| Formula | Symmetry | Functional | Remark | Average electron effective mass [mₑ] |
|---|---|---|---|---|
| MgCd2SeTe2 | P3m1 | GLLB-SC | - | 0.13 |
| r-BN | R3m | LDA | - | 0.49 |
| TaNb5O15 | P1 | r2SCAN+D3(BJ)-ATM | doubtful | 2.11 |
| In4AlGaN6 | No. 8 | optB86b-vdW | doubtful: the gap is so narrow that the bands may be inverted | 0.06 |